{"compound": "TiN", "space_group": "#225", "system": "constrained to the ZrN lattice", "method": "DFT (LDA)", "incompressibility [GPa]": 90, "observed": "unstrained TiN (cubic, Fm-3m): bulk modulus = 325 GPa"}
{"compound": "rock-salt TaC", "method": "DFT-PBE", "incompressibility [GPa]": 328, "observed": "bulk modulus = 330 GPa (298 K, isothermal)"}
{"compound": "Fe5Mn3", "space_group": "#229", "method": "MEAM (force field)", "incompressibility [GPa]": 160}
{"compound": "cinnabar-type HgTe", "method": "DFT-PBE", "incompressibility [GPa]": 15, "observed": "HgTe (F-43m): bulk modulus = 47.59 GPa"}
{"compound": "Na2SnWO6", "space_group": "R-3", "method": "PET-OMat-S (machine-learned potential)", "incompressibility [GPa]": 137}
{"compound": "Sr2RuPbO6", "space_group": "P4/mmm", "method": "MACE-MPA-0 (machine-learned potential)", "incompressibility [GPa]": 121}
{"compound": "rock-salt GaAs", "method": "RPBE", "incompressibility [GPa]": 67, "observed": "GaAs (zincblende, F-43m): bulk modulus = 75.4 GPa"}
{"compound": "Ni2LiSi", "space_group": "#194", "method": "SevenNet-l3i5 (machine-learned potential)", "incompressibility [GPa]": 129}
{"compound": "Rb2NiO2", "space_group": "I4/mmm", "method": "MACE-MPA-0 (machine-learned potential)", "incompressibility [GPa]": 27}
{"compound": "FeAs2", "space_group": "#58", "method": "vdW-DF-cx+U", "incompressibility [GPa]": 139}
{"compound": "CsCl-type AlPd", "method": "DFT-PBE", "incompressibility [GPa]": 155}
{"compound": "ordered Mg0.75Cd0.25O", "space_group": "#12", "method": "MACE-MPA-0 (machine-learned potential)", "incompressibility [GPa]": 138}
{"compound": "Ba2Zr2N3F3", "space_group": "P4mm", "method": "PET-MAD-S 1.6 (machine-learned potential)", "incompressibility [GPa]": 86}
{"compound": "Cd3CTe", "space_group": "#47", "method": "MACE-MPA-0 (machine-learned potential)", "remark": "doubtful: it relaxed to a cell whose proportions differ from the given one's by over 8%", "incompressibility [GPa]": 51}
{"compound": "Pd3NiSi4", "space_group": "R3", "method": "MACE-MPA-0 (machine-learned potential)", "incompressibility [GPa]": 138}
{"compound": "HgSnS2", "space_group": "#166", "method": "DFT (LDA)", "incompressibility [GPa]": 77}
{"compound": "ordered GdSe0.5Te0.5", "space_group": "#166", "method": "SevenNet-l3i5 (machine-learned potential)", "incompressibility [GPa]": 60}
{"compound": "VCr4CuS8", "space_group": "#216", "method": "SevenNet-l3i5 (machine-learned potential)", "remark": "not the ground state", "incompressibility [GPa]": 90}
{"compound": "As2FeAlO6", "space_group": "#12", "method": "MACE-MPA-0 (machine-learned potential)", "incompressibility [GPa]": 112}
{"compound": "BiPd2As", "space_group": "#187", "method": "DFT-PBE", "incompressibility [GPa]": 102}
{"compound": "Ni6PtFe", "space_group": "#225", "method": "EAM (force field)", "incompressibility [GPa]": 195}
{"compound": "Ti2SrSi2", "space_group": "#164", "method": "PET-OMat-S (machine-learned potential)", "incompressibility [GPa]": 57}
{"compound": "Al2GaB3N6", "space_group": "#156", "method": "DFT-PBEsol", "incompressibility [GPa]": 251}
{"compound": "LuBiO3", "space_group": "#156", "method": "PBE+D3", "incompressibility [GPa]": 129}